r²SCAN predicts that CaAuMgZnGa (C2, no. 5) has a cell volume per atom of 21 Å³/atom.